DFT results

Pb2As3O6Br (P21/m), Cl substituting for Br, 1 in 4; HSE06; lattice constant a: 8.459 Å; lattice constant b: 5.377 Å; lattice constant c: 10.88 Å; mean distance from the doped site to its 21 nearest neighbours: 3.778 Å; change in volume per atom: -0.182 %
vanadium sesquioxide(100) surface (No. 12), film thickness 9.9 Å; CHGNet 0.3.0 (machine-learned potential); surface energy: 0.74 J/m²
GaAl2N2P(11-20) surface (No. 156), film thickness 10.0 Å; HSE06; calculated band gap: 1.10 eV
CrVO4-type PVO4 (Cmcm), Sn substituting for P, 1 in 6; PBEsol (remark: not the ground state); density of states within about 0.4 eV of the Fermi level: 0.421 states/eV per atom; spin polarisation near the Fermi level: 99.24 %; net spin moment of the cell: 11 μB; largest spin moment on one atom: 1.571 μB
ordered LaSe0.75S1.25 (No. 1); HSE06; volume: 24.1 Å³ per atom
Ti2S3 (R-3), Co substituting for Ti (site 2 of 3), 1 in 12; r2SCAN (remark: doubtful); net spin moment of the cell: 1.247 μB
tetragonal perovskite strontium hafnate; HSE12s; calculated widest gap near the Fermi level: 5.998 eV; calculated gap between filled and empty levels: 5.998 eV [observed: SrHfO3 (cubic perovskite, Pm-3m): band gap = 6.1 eV]
calcium zirconium phosphide (CaZrP) (No. 129), (100)-oriented surface, film thickness 14.4 Å; r2SCAN+SOC; density of states within about 0.2 eV of the Fermi level: 0.543 states/eV per atom